| formula | space group | theory | remark | enthalpy of mixing ΔH_mix from the P-4m2 end members Li2MgCdBi2 and Li2MgCdSb2 [meV/atom] |
|---|---|---|---|---|
| Bi3 Cd2 Li4 Mg2 Sb1 | Fmm2 | HSE06 | doubtful: it includes the strain energy of another functional's geometry | 0.898 |